According to r2SCAN meta-GGA, the (001) surface of BaSc₄Au₃Ge (P4/nmm) has a WF of 1.80 eV.

At the r²SCAN+rVV10 level, the (101) surface of ThAs₂ (thorium diarsenide) (Pnma) shows a WF of 3.66 eV.

According to r2SCAN meta-GGA, the (001) surface of Ti₂Nb₂CuZn (Pmma) has a WF of 4.50 eV.

At the r2SCAN meta-GGA level, the (11-20) surface of Cu2GaAl2 (P-3m1) shows a WF of 4.54 eV.

According to r2SCAN meta-GGA, the (211) surface of C16 Zr2Ni (I4/mcm) (no spin) has a WF of 3.91 eV.

At the r2SCAN meta-GGA level, the (001) surface of LaRhGe₂ (Cmcm) shows a WF of 3.86 eV.

According to DFT (PBE), the (001) surface of La₂Sb (I4/mmm) has a WF of 2.41 eV.

At the DFT (PBE) level, the (0001) surface of Cs₂BaAu₃Sn₂ (R-3m) shows a WF of 4.43 eV.

According to r²SCAN+rVV10, the (011) surface of ZrAsTe (Immm) has a WF of 5.07 eV.

According to r²SCAN+rVV10, the (121) surface of La₄Pb (I4/m) has a WF of 3.25 eV.

According to r²SCAN+rVV10, the (0001) surface of ThIr3Sn2 (P6/mmm) has a WF of 4.15 eV.

According to r²SCAN+rVV10, the (100) surface of BaLa₂C₆ (Fmmm) has a WF of 2.30 eV.

According to DFT (PBE), the (211) surface of anyuiite (AuPb₂) has a WF of 3.90 eV.

At the DFT (PBE) level, the (100) surface of TaTc (Pm-3m) shows a WF of 3.24 eV.

According to r2SCAN meta-GGA, the (100) surface of Ni2Ge (Pnma) (no spin) has a WF of 4.80 eV.

At the r²SCAN+rVV10 level, the (101) surface of tetragonal pentamolybdenum trisilicide shows a WF of 4.52 eV.

At the DFT (PBE) level, the (001) surface of BaLa3Sb2 (P4/nmm) shows a WF of 1.82 eV.

At the DFT (PBE) level, the (001) surface of ordered PtCd₀.₅Zn₀.₅ (P4/mmm) shows a WF of 3.95 eV.

At the DFT (PBE) level, the (110) surface of Sr₃Ir₄Sn₄ (I-43m) (a different cut) shows a WF of 2.69 eV.

At the r2SCAN meta-GGA level, the (103) surface of BaMg₂Si₂ (I4/mmm) shows a WF of 3.26 eV.

At the r2SCAN meta-GGA level, the (100) surface of cubic ReO3 (Pm-3m) shows a WF of 5.91 eV. Measurements on ReO3 (Pm-3m) find a work function of 6.75 eV (polycrystalline thin film).

At the r2SCAN meta-GGA level, the (001) surface of MgAu8 (C2/m) shows a WF of 5.18 eV.

According to DFT (PBE), the (110) surface of full-Heusler LiIrGa₂ has a WF of 4.31 eV.

According to r2SCAN meta-GGA, the (210) surface of SmPtGe (Pnma) has a WF of 3.48 eV.